| Formula | System | Theory | Remark | Result |
|---|---|---|---|---|
| antipolar o-HfO2 (010) film (Pbca, freestanding, 6 cation layers thick) | planes indexed in a 10.0 × 5.2 × 5.0 Å lattice, strained by +1.5% along both in-plane axes, bare surfaces | PBEsol on r²SCAN+rVV10 geometries | not checked against measurements | surface energy (mean of both faces, relative to the equally strained crystal) 1.64 J/m2; energy relative to the bulk monoclinic (P21/c) phase without strain 503.4 meV per cation; energy of the equally strained crystal that it was cut from relative to the bulk monoclinic (P21/c) phase without strain 60.6 meV per cation; magnitude of the difference between its faces' vacuum levels 0.00 eV |
| (110)-oriented silicon with hydrogen surface termination outside the reaction site | band of the Ge-Cl stretch of Cl bonded to Ge (mixed with the motion of the slab's own bonds; one mode per cell) at the reacting site after the step SiH2Cl2(g) → SiH2Cl* + Cl* (at two bonded surface atoms (bare Ge and bare Ge)), 1.3 nm² surface cell | r²SCAN+rVV10 | the product may have lower forms; less sure, as it couples to atoms that were held | harmonic wavenumber 367 cm-1; harmonic wavenumber with D in place of H 362 cm-1 |
| gas-phase reaction GaMe2(NHEt) → GaMe2 + NHEt | - | a collision-limit estimate on ωB97M-V//PBE0-D3(BJ) | not checked against measurements | log10 of an upper bound on the high-pressure rate constant in s⁻¹ (200 °C) -20.5; log10 of an upper bound on the high-pressure rate constant in s⁻¹ (300 °C) -13.6; log10 of an upper bound on the high-pressure rate constant in s⁻¹ (400 °C) -8.7 |
| antipolar o-Hf0.5Zr0.5O2 (100) film (Pbca, freestanding, 7 cation layers thick) | indices based on a 10.0 × 5.2 × 5.1 Å unit cell, layered Hf/Zr ordering, bare surfaces | one-shot HSE06 on r²SCAN+rVV10 orbitals and geometries | not checked against measurements; the k-mesh can miss a band edge | electron affinity (from the bulk band edge, face with the higher vacuum level) 2.96 eV; electron affinity (from the bulk band edge, face with the lower vacuum level) 2.83 eV |